## amorphous Si<sub>2</sub>N<sub>2</sub>O surface with 1.7 NH<sub>2</sub>/nm², 3.4 OH/nm² and 3.4 NH/nm², etch step (*N)(*O)2SiF + HF(g) → (*O)2SiF2 + *NH (HF breaking the Si-N back bond), reacting Si with initial Si–F 1.59 Å, Si–O 1.62 and 1.62 Å and Si–N 1.70 Å, 1.70 Å bond cleaved, 1.18 nm² supercell
HSE06-D3(BJ)//r2SCAN+rVV10 results
remark: not checked against measurements; one patch of a glass that a learned potential made; one site of one small amorphous model; the surface is metastable, as it has a lower form
E<sub>ads</sub> of the reactant (negative if bound): -0.76 eV

## indium gallium oxide (amorphous, 1 In per 1 Ga), In atom (neighbours O at 2.01, 2.07, 2.13, 2.15 and 2.30 Å; nearest metal Ga at 3.03 Å; 2.38 Å from the defect) at an O vacancy (charge +2; the missing O was bonded to 3 In and 1 Ga; nearest metals In at 2.4 Å, In at 2.5 Å, Ga at 2.7 Å, In at 2.7 Å and Ga at 3.2 Å)
r2SCAN meta-GGA results
remark: such values missed their lab check, which had only other elements; a learned potential made the glass; the structure isn't a minimum in HSE06
quadrupole coupling constant C_Q of ¹¹⁵In: -314 MHz
EFG tensor asymmetry: 0.85

## the reaction Rh(CH2CHCH2)(CO)2* → Rh(CO)2* + CH2CHCH2* on Al/Rh-terminated RhAl(110) precovered with 15.8 Al per nm², 1.01 nm² cell
harmonic transition-state theory on RPBE//rev-vdW-DF2 results
remark: the surface itself rearranges; DFT didn't follow the whole path; the saddle is mainly another motion than the bond's breaking; may be too fast, as any rise to the separated fragments isn't counted
log10 k<sub>f</sub>(200 °C) in s⁻¹: 12.5
log10 k<sub>f</sub>(300 °C) in s⁻¹: 12.7
log10 k<sub>f</sub>(400 °C) in s⁻¹: 12.9
log₁₀ of the surface reaction probability per collision from the gas phase at 300 °C: -2.2

## SiH<sub>2</sub>I<sub>2</sub>* on Si-terminated C54-TiSi<sub>2</sub>(111) precovered by I* at 5.9 nm⁻², cell cross-section 1.36 nm^2
r2SCAN+rVV10//rev-vdW-DF2 results
remark: the same calculation in rev-vdW-DF2 missed its lab check on clean surfaces; the layer has a lower arrangement that the search missed
E<sub>ads</sub> (negative if bound): -0.50 eV

## In-Ga-Zn oxide (amorphous, 5:1:3 metal atomic ratio), O atom (neighbours Zn at 1.90 Å (which has 4 O), Zn at 1.94 Å (4 O), Zn at 1.95 Å (4 O), In at 2.64 Å (6 O)), pristine, quenched model 6, 1 eV broadening, energies calibrated against the measured ZnO peak
r2SCAN with a full core hole results
remark: such values missed their lab check; a learned potential made the glass
rising-edge energy at 0.25 Mb in the O K-edge absorption spectrum: 531.83 eV
centre of gravity of the oxygen K-edge X-ray absorption spectrum over 528–548 eV: 538.50 eV
position of the 1st of 3 absorption peaks at the O K edge: 533.6 eV
O K-edge XAS peak position (peak 2 of 3): 536.6 eV
E<sub>peak</sub> (O K-edge absorption, peak 3 of 3): 541.4 eV

## gallium zinc oxide (amorphous, 5 Ga per 1 Zn), O atom (bonded to 2 Ga and 1 Zn; 3.71 Å from the defect) at interstitial H (charge +1; as a hydroxyl; nearest metals Ga at 2.3 Å, Zn at 2.3 Å, Ga at 2.7 Å, Ga at 3.0 Å and Ga at 3.6 Å)
HSE06 on r2SCAN geometries results
remark: such values missed their lab check; a learned potential made the glass
oxygen-17 quadrupolar coupling C_Q: 4.68 MHz

## monoclinic hafnia (space group P2<sub>1</sub>/c, #14), sulfur-vacancy pair (SO–VO), charge -1, spin 1/2, on the O site with 3 Hf at a mean 2.08 Å and the O site with 3 Hf at a mean 2.08 Å, about C1 symmetry, nucleus: O with 4 Hf at 2.14 to 2.26 Å, 2.14 Å from the atom with the most spin
r2SCAN on HSE06 geometries results
remark: this charge is never the stable one; in a test radical the isotropic part was over 25% off the all-electron value
Fermi contact hyperfine coupling a<sub>iso</sub> of ¹⁷O: -7.86 MHz
anisotropic ¹⁷O hyperfine coupling constant b (A∥ = a + 2b): -6.14 MHz

## scission of surface-bound Al(CH<sub>3</sub>)<sub>3</sub> into surface-bound Al(CH<sub>3</sub>)<sub>2</sub> and CH<sub>3</sub> on Co(0001)
optB88-vdW//rev-vdW-DF2 results
remark: the same calculation in rev-vdW-DF2 missed its lab check; it probably has a faster way to split; an earlier saddle may be higher; a reactant or product has no intact minimum; further bonds break past the saddle
apparent activation energy relative to the gas-phase reactant: -1.22 eV

## the aqueous oxidation of the Ge-Ge bond of Ge(OH)3-GeH3 (a cluster model of germanium) by H2O2 with HCl, 3 further explicit waters, etchant at 1 mol/L, its parts already together, an alternative to the lowest path found, multistep oxidation
ωB97M-V/SMD//B3LYP-D4 results
remark: this method missed its lab check; ωB97M-V's barriers for Ge and SiGe are far above those from measured etch rates
Gibbs free energy barrier at 25 °C (largest rise from the reactants or any preceding minimum): 111.8 kJ/mol

## Ta atom inserted into amorphous Ti<sub>35</sub>Al<sub>15</sub>N<sub>50</sub>, relaxed from the largest voids, site-averaged
r2SCAN meta-GGA results
remark: a learned potential made the glass
net Bader charge on Ta in the relaxed resting position: 1.99 e
Bader atomic volume of Ta in the relaxed resting position: 12.8 Å3
local moment on the Ta atom at its resting site: 0 μB
shortest interatomic distance from Ta after relaxation: 1.98 Å

## *MoCl<sub>5</sub> + *SiCl<sub>3</sub> → *MoCl<sub>4</sub> + *SiCl<sub>4</sub> on Si-terminated Mo<sub>5</sub>Si<sub>3</sub>(110)
optB88-vdW//rev-vdW-DF2 results
remark: this method puts whole depositions too far uphill; a bond is so stretched that an adsorbate may be little more than its pieces
reaction energy with each species adsorbed separately: 0.39 eV

## reaction iPr-amd* → CH3CH(CH3)NCCH3* + CH3CH(CH3)N* on Al-terminated Ni2Al3(10-11), iPr-amd: N,N'-diisopropylacetamidinate
harmonic transition-state theory on r2SCAN+rVV10//rev-vdW-DF2 results
remark: the same calculation in rev-vdW-DF2 missed its lab check on barriers
log10 k<sub>f</sub>(200 °C) in s⁻¹: 7.2
log10 k<sub>f</sub>(300 °C) in s⁻¹: 8.1
log10 k<sub>f</sub>(400 °C) in s⁻¹: 8.7
log₁₀(k_−1/s⁻¹), reverse step, per site with θ = 1 for each reacting adsorbate, T = 300 °C: -0.7

## indium gallium oxide (amorphous, 1 In per 5 Ga), O atom (bonded to 1 In and 2 Ga; 3.04 Å from the defect) at an O vacancy (charge +2; the missing O was bonded to 3 Ga; nearest metals Ga at 1.8 Å, Ga at 2.0 Å, Ga at 2.3 Å, Ga at 2.5 Å and Ga at 3.2 Å)
HSE06 on r2SCAN geometries results
remark: such values missed their lab check; a learned potential made the glass; includes a lasting rearrangement of the glass
oxygen-17 quadrupolar coupling C_Q: 3.83 MHz

## gas-phase dissociative electron attachment e⁻ + Cu(nacnac)(CNMe) → Cu(CNMe) + nacnac⁻, CNMe: methyl isocyanide, nacnac: N,N'-dimethyl-2,4-pentanediiminato
ωB97M-V//ωB97X-D3(BJ) results
remark: not checked against measurements
E<sub>th</sub> (thermochemical, 0 K): 2.51 eV

## wurtzite aluminum nitride, boron-lithium pair (BAl–LiAl), charge 0, spin 1, about C1 symmetry, nucleus: Al with 4 N at 1.87 to 1.91 Å, 4.73 Å from the atom with the most spin
DD-PBE0 on HSE06 geometries results
²⁷Al quadrupolar coupling constant: 5.13 MHz
Voronoi spin population of the atom: -0.003 electrons

## hydroxylated α-Al<sub>2</sub>O<sub>3</sub>(0001) surface with 15.3 bridging OH groups per nm², C atom (bonded to H and 2 C; one of 6 alike) of intact adsorbed Mg(EtCp)2, adsorbate coverage of 0.73 per nm²
PBEsol ΔSCF on r2SCAN+rVV10 geometries results
remark: its lab check passed, but had no case like this; partly dissociated, with a bond stretched by over 18%
C 1s binding energy (referenced to the vacuum level of the adsorbate-free surface, calibrated to one measured line): 286.92 eV